crystal	symmetry	case	method	remark	result
MoP	P-6m2, no. 187	unsupported (10-10) film with a thickness of 1.12 nm, made, asymmetric slab of 8 atomic layers, ordered F adlayer of 9.7 atoms/nm² on the P-terminated top surface, T = 300 K, transport along [1-210]	PBEsol + non-self-consistent spin-orbit coupling on rescaled r2SCAN geometries	not checked against measurements	width-normalised ballistic conductance for a chemical potential shift of -0.2 eV 8.80 G₀/nm; width-normalised ballistic conductance for a chemical potential shift of -0.1 eV 8.24 G₀/nm; width-normalised ballistic conductance for a chemical potential shift of +0.1 eV 8.13 G₀/nm; width-normalised ballistic conductance for a chemical potential shift of +0.2 eV 8.35 G₀/nm
Ti(HI)(NH)I* → Ti(NH)I* + HI* on N/Ti-terminated TiN(100)	-	-	rev-vdW-DF2	this method missed its lab check; the top lies below the separated reactants or products	forward activation barrier from the adsorbed reactant 0.28 eV
MoSi2	-	[001] step on the (110) surface, C11b structure, unreconstructed, one layer high, from the vicinal (530) surface with terraces 9.0 Å wide	RPBE on rescaled PBEsol geometries	the same calculation in r2SCAN+rVV10 missed its lab check	ledge formation energy per edge repeat unit 1030 meV; step energy per unit length 130.4 meV/Å
clean Mo(110) surface	-	reaction Ru(EtCp)(NC4H4) → Ru(EtCp)* + NC4H4* (Ru(EtCp)(NC4H4) = (ethylcyclopentadienyl)(pyrrolyl)ruthenium), cell footprint 1.12 nm², gas pressure set to 10 Pa	transition-state theory on r2SCAN+rVV10	this method missed its lab check on sticking probabilities; a higher saddle may lie on the way; the adsorbed molecule has a nearly broken bond; the product can fall back, so it assumes a further step that takes 1 s	log10 of the site-normalised net rate (s⁻¹) at 150 °C, parallel reactions not considered 1.2; log10 of the site-normalised net rate (s⁻¹) at 250 °C, parallel reactions not considered 1.0; log10 of the site-normalised net rate (s⁻¹) at 350 °C, parallel reactions not considered 0.8; log10 of the site-normalised net rate (s⁻¹) at 450 °C, parallel reactions not considered 0.7
a 2-atom Ru cluster on bare NiAl(110)	-	lowest heaped or upright form	r2SCAN+rVV10	-	shortest intracluster Ru–Ru distance 2.20 angstrom; d_min to surface Ni 2.32 angstrom; overall charge state of the cluster from Bader charge analysis -0.93 e; Σm_Hirshfeld over the cluster atoms (spin only) 3.6 μ_B; cluster–substrate binding energy excluding the relaxation of the detached cluster (positive = bound) 4.20 eV
Si(100)-(2×1) with the dangling bond of each dimer atom saturated by H	-	band of the symmetric C-H stretch of CH3 bonded to N (4 modes per cell) at the reacting site after the step Si-H* + HfCp(NMe2)3 → Si-Hf(C5H5)(NMe2)2* + HNMe2, supercell cross-section 1.2 nm²	GGA-PBEsol	the product may have lower forms	harmonic band position averaged over modes with intensities as weights 2865 cm^-1
SiO2-covered Si(111)	-	O atom (bonded to 2 Si at 1.59 to 1.60 Å with an angle of 167°; 3.0 Å from the defect's centre; 5.9 Å into the amorphous SiO2 from the interface) at interstitial H (charge +1; 5.1 Å into the amorphous SiO2 from the interface) in a stack	HSE06 ΔSCF	atoms' shifts narrowly missed their lab check; one small model of the interface	ΔEB(O 1s) referenced to the average line position inside the a-SiO2 layer without the defect 0.83 eV
an isolated pair of neutral Tc and Au atoms	-	lowest electronic state found, classical scattering by the repulsive part of the potential, by centre-of-mass energy	scalar-relativistic r2SCAN	not checked against measurements	transport cross section at 100 eV 5.19 Å²; transport cross section at 300 eV 3.43 Å²; transport cross section at 1000 eV 2.03 Å²; transport cross section at 3000 eV 1.14 Å²
potassium–hafnium neutral-atom pair in isolation	-	lowest electronic state found, relative to the separated-atom limit	scalar-relativistic LDA	not checked against measurements	E_int at R = 0.3 Å 7879.0 eV; E_int at R = 0.35 Å 5249.8 eV; E_int at R = 0.4 Å 3614.0 eV; E_int at R = 0.45 Å 2527.9 eV; E_int at R = 0.5 Å 1803.5 eV; E_int at R = 0.6 Å 985.8 eV
the reaction Ru(CH2CHCHCH2)(CO)3* → Ru(CH2CHCHCH)(CO)3* + H* on Ru(0001)	-	-	r2SCAN+rVV10//rev-vdW-DF2	the same calculation in rev-vdW-DF2 missed its lab check	forward activation barrier from the adsorbed reactant 0.30 eV; saddle-point energy with respect to the gaseous reactant -4.58 eV
12.5% Ce-substituted polar orthorhombic HfO2 (Pca21) with layer-by-layer dopant filling of adjacent cation planes normal to b	-	fully relaxed (zero stress), Hf28Ce4O64 supercell, single ferroelectric domain, Voigt axes 1 ∥ long lattice vector and 3 ∥ P counted from fluorite	GGA-PBEsol	not checked against measurements	d33 piezoelectric coefficient -3.4 pm/V; d31 piezoelectric coefficient -2.0 pm/V; d32 piezoelectric coefficient -1.2 pm/V; d15 piezoelectric coefficient -1.8 pm/V; d24 piezoelectric coefficient 8.8 pm/V; effective piezoelectric coefficient d33,f of a clamped film along c -4.51 pm/V
substitutional Cu impurity at a lattice site 1.8 Å beneath the (100) surface of Ir	-	-	r2SCAN+rVV10 on rescaled rev-vdW-DF2 geometries	the same calculation in rev-vdW-DF2 missed its lab check on pure metals; the real surface reconstructs, unlike this one	substitution energy E_sub (Cu on the Ir site, elemental solid reference states) 0.51 eV; energy change on moving the impurity to this site from an equivalent site 3.8 Å below the surface 0.05 eV
ZrO2	P42/nmc, no. 137	nitrogen-on-oxygen substitution	r²SCAN	this charge state isn't settled	Bader charge on N for defect charge state q = +5 0.37 e; Bader charge on N for defect charge state q = +4 0.07 e; Bader charge on N for defect charge state q = +2 -0.47 e; Bader charge on N for defect charge state q = +1 -0.96 e; Bader charge on N for defect charge state q = -1 -1.70 e
Si2ON2	Cmc21	As on Si's site	HSE	a charge may not be stable; the carriers may be the host's own; this method missed its lab check	q_min (lowest stable charge state) -4 e
tetragonal HfO2	-	copper-on-hafnium substitution	r²SCAN	this charge state isn't settled	minimum Cu–O interatomic distance in charge state +7 1.80 angstrom; displacement of Cu from the lattice site in charge state +7 0.92 angstrom; minimum Cu–O interatomic distance in charge state -2 1.95 angstrom; displacement of Cu from the lattice site in charge state -2 0.32 angstrom; minimum Cu–O interatomic distance in charge state -3 2.10 angstrom; displacement of Cu from the lattice site in charge state -3 0.24 angstrom
dried amorphous SiO2, with strained, exposed Si and 1.4 free OH per nm²	-	C atom (in C5H13AlO; bonded to 3 H and Al; one of 2 alike) of reacted AlMe2(OiPr) (inserted into a surface Si-O bond), coverage 0.69 per nm²	r2SCAN ΔSCF on r2SCAN+rVV10 geometries	its lab check passed, but had no case like this; one small patch, and a learned potential made the glass; the surface is metastable, as it has a lower form; other products may be lower	C 1s core-electron binding energy (CEBE) from the adsorbate-free substrate's vacuum level on a scale anchored to one measured line 288.99 eV
amorphous InGaZnO4 (cooled at 3 K/ps)	-	O atom (bonded to 1 In, 2 Ga and 1 Zn at 1.91 to 2.23 Å), defect-free, quenched sample 1	r²SCAN	such values missed their lab check; a learned potential made the glass	¹⁷O quadrupolar coupling constant C_Q -2.88 MHz; η (EFG) 0.80
first transition state in the aqueous cleavage of the Si-O bond of SiF2-O in the ring SiF2O(SiH2O)3 (a cluster model of SiO2) by water (helped by H3PO4)	-	3 further explicit waters, etchant at 1 mol/L, associative path; at this point: Si-O forms	ωB97M-V/SMD//B3LYP-D4	-	Wiberg bond index of the Si–O bond to the leaving group 0.73; intrinsic atomic orbital (IAO) charge on the Si center 2.01 e; IAO charge q(O) of the leaving atom -1.01 e; Si-O WBO (bond being formed) 0.23
amorphous MoO3 with 4.1 OH per nm² (a model of molybdenum's native oxide)	-	reaction Hf(NMe2)4 → Hf(NMe2)3* + NMe2* (Hf(NMe2)4 = tetrakis(dimethylamido)hafnium) at a full inhibitor layer of (dimethylamino)trimethylsilane (bound by SiMe3(NMe2) + H* → SiC3H9* + C2H7N; 2.7 per nm²), less one molecule per cell,, 1.46 nm² cell, gas at 10 Pa	transition-state theory on r2SCAN+rVV10	not checked against measurements; from a constrained structure, not a true saddle; one patch of a glass that a learned potential made; the product can fall back, so it assumes a further step that takes 1 s; with estimated vibrations	log10 of the site-normalised net rate (s⁻¹) at 150 °C, parallel reactions not considered -3.8; log10 of the site-normalised net rate (s⁻¹) at 250 °C, parallel reactions not considered -5.1; log10 of the site-normalised net rate (s⁻¹) at 350 °C, parallel reactions not considered -6.9
Cl-loss channel forming SiClI2⁻ in DEA to gaseous SiCl2I2	-	-	PBE0-D3(BJ)//ωB97X-D3(BJ)	not checked against measurements	thermochemical threshold at 0 K 1.25 eV
hydrolytic cleavage of the niobium–oxygen bond of the Nb2O5 model compound NbO(OH)2-ONbO(OH)2 by H2O in an aqueous medium	-	hydrolysis in pure water, 3 additional explicit water molecules	ωB97M-V/C-PCM//B3LYP-D4	this method missed its lab check; the metal has fewer neighbors than in many solids, so may react far more easily than its film; the metal may hold too few waters; ωB97M-V's barriers on metals are below measured ones; forms with a further bridge, which can be much lower, were left out	free energy of activation ΔG_act (25 °C, max. rise from reactants or any prior minimum) 62.9 kJ mol⁻¹; log10 of the per-bond transition state theory rate in s⁻¹ at 25 °C in pure H2O 1.8
scandium–tin neutral-atom pair in isolation	-	lowest electronic state found, relative to the separated-atom limit	scalar-relativistic ωB97M-V	not checked against measurements	E_int at R = 1.2 Å 74.50 eV; E_int at R = 1.3 Å 50.39 eV; E_int at R = 1.4 Å 34.09 eV; E_int at R = 1.5 Å 22.76 eV; E_int at R = 1.6 Å 15.08 eV; E_int at R = 1.8 Å 6.352 eV
the gas-phase ion-pair formation e⁻ + SbH2I → SbHI⁺ + H⁻ + e⁻	-	-	PBE0-D3(BJ)//ωB97X-D3(BJ)	not checked against measurements	thermochemical threshold at 0 K 10.12 eV
lutetium-doped Hf0.5Zr0.5O2 in the polar Pca2_1 phase, Lu on 6.25% of cation sites with compensating V_O on 1.56% of O sites	-	zero stress, single Hf15Zr15Lu2O63 SQS, single domain, axis 1 ∥ long axis, axis 3 ∥ P (fluorite reference)	GGA-PBEsol	not checked against measurements	stiffness coefficient C44 81 GPa; stiffness coefficient C55 79 GPa; stiffness coefficient C66 114 GPa